post-titanite CaGe$_{2}$O$_{5}$, vanadium-for-germanium substitution (6-fold site), 1 in 8 / r²SCAN / lattice parameter a: 7.339 Å / unit cell dimension b: 8.282 Å / unit-cell parameter c: 5.752 Å / mean dopant–neighbour distance over the 6 closest atoms: 1.930 Å / relative change in volume per atom: 0.706 %
RuCoCu$_{2}$Al$_{6}$ in P3m1, neutral aluminum antisite on the ruthenium site, 40-atom cell, from the pure elements / PET-OMat-S (machine-learned potential) / E$_{form}$: 1.8 eV
Ba2Sr2Zn in I4/mmm, Ca substituting for Ba, 25% Ca / PBEsol / average DOS within approximately ±0.4 eV of the Fermi level: 1.130 states/eV per atom
Sr$_{2}$Ag$_{4}$TeS$_{3}$ in Amm2 / LDA (remark: doubtful: it includes the strain energy of another functional's geometry) / formation energy per atom: -0.8 eV/atom
Hf2ZrTaS8 in P2/m, neutral Zr-on-Hf antisite (site 1 of 2), 24-atom cell, from the pure elements / MACE-MPA-0 (machine-learned potential) (remark: doubtful: it includes the strain energy of another functional's geometry) / E$_{form}$: 0.2 eV
TiPdSi in P-62m, Ta substituting for Ti, 1 in 9 / PBEsol / average DOS within approximately ±0.4 eV of the Fermi level: 0.585 states/eV per atom
PdNi7 in R-3m, (11-20) surface, 5.0 Å film / r²SCAN / surface energy γ: 2.2 J/m^2
CuAlSnSe$_{4}$ in I$\bar{4}$, bromine-for-selenium substitution, 1 in 20 / HSE06 / calculated maximum bandgap in the neighbourhood of the Fermi energy: 0.781 eV / calculated highest occupied to lowest unoccupied eigenvalue gap: 0.781 eV / net spin magnetization integrated over the cell: 1 Bohr magnetons / largest single-site spin moment (m$_{max}$): 0.202 Bohr magnetons; vs experimental value: undoped CuAlSnSe4 (tetragonal): band gap = 1.9 eV
Sc5Ge2Te2 in Cmce / r2SCAN+SOC / average DOS within approximately ±0.4 eV of the Fermi level: 0.789 states/eV per atom
LaCuO$_{2}$ in P6$_{3}$/mmc, nickel-for-copper substitution, 1 in 8 / vdW-DF-C09 / calculated maximum bandgap in the neighbourhood of the Fermi energy: 1.555 eV / calculated highest occupied to lowest unoccupied eigenvalue gap: 0.000 eV
ZrGa$_{2}$Al (100) surface in I$\bar{4}$m2, 5.8 Å film / MACE-MPA-0 (machine-learned potential) / surface energy γ: 1.5 J/m^2
Rh2AgSn4 in R-3m, Ru substituting for Rh, 1 in 8 / r²SCAN / lattice parameter a: 4.270 Å / unit-cell parameter c: 28.19 Å / mean dopant–neighbour distance over the 8 closest atoms: 2.719 Å / relative change in volume per atom: 0.012 %
NbSe$_{2}$ in P6$_{3}$/mmc, tungsten-for-niobium substitution (site 1 of 2), 25% W / optB88-vdW / average DOS within approximately ±0.4 eV of the Fermi level: 0.603 states/eV per atom
In$_{4}$N$_{3}$As in Pmm2, silicon-for-indium substitution (next to 2 N), 1 in 16 / r2SCAN+SOC / average DOS within approximately ±0.4 eV of the Fermi level: 0.074 states/eV per atom
LaCr$_{2}$P$_{2}$ in I4/mmm, vanadium-for-chromium substitution, 1 in 10 / PBEsol+DMFT / largest long-lived d-shell local moment in the paramagnetic state: 1.048 Bohr magnetons / maximum short-time (τ = 0) d-shell moment: 2.208 Bohr magnetons
FeNiRh$_{4}$S$_{8}$ in F$\bar{4}$3m / HSE06 (remark: doubtful: it includes the strain energy of another functional's geometry) / formation energy per atom: -0.5 eV/atom